DFT results

With LDA, we obtain for a 2D form of Sn2TeSe6 (space group C2/m) (N = 2 layers) a conduction band minimum below the vacuum level of 5.36 eV.
Calculations on NiPd4Co3 (space group P-6m2) with PBEsol yield a unit cell dimension a of 2.647 angstrom and a length of lattice vector c of 16.81 angstrom.
Calculations on Ta2WMn (space group Pmma) with r²SCAN yield a bulk modulus K of 252 GPa.
Calculations on Pb2SnSr3Ba3Ge3 (space group C2) with optB86b-vdW yield a calculated E_g of 0.00 eV.
With r²SCAN, we obtain for a neutral S monovacancy (V_{S}) (site 1 of 2) in α-Cu2BaS2 (40-atom host supercell, chemical potentials taken from the elemental phases) a ΔE_f of 3.63 eV.
Calculations on AlAgZr (space group Cmcm) with EAM (force field) (remark: doubtful: it relaxed to a cell whose proportions differ from the given one's by over 8%) yield a lowest q = 0 optical phonon frequency ν_opt (minus sign if imaginary) of 19.31 1/cm.
Calculations on InNiCoHf (space group F-43m) with PET-OMat-S (machine-learned potential) yield a VRH shear modulus G of 58.85 GPa, a polycrystalline Young's modulus (Hill) of 155.3 GPa, an elastic stiffness coefficient c11 of 190.4 GPa, an elastic stiffness coefficient c12 of 120.4 GPa, an elastic stiffness coefficient c44 of 83.28 GPa and a ν (Hill average) of 0.320.
With PBEsol, we obtain for Ru9Zr2HfC3 (space group P-3m1) a volume of 13.2 Å3/atom.